diamond cubic Si [Fd-3m, No. 227], complex of C at a substitutional site and Zn at a substitutional site, charge 0, spin 1, about C3v symmetry, nucleus: Si with 4 Si at 2.36 to 2.37 Å, 3.85 Å from the atom with the most spin, mean of 3 alike by DD-PBE0 on HSE06 geometries -> spin-up minus spin-down electron count in the atom's Voronoi cell 0.021 electrons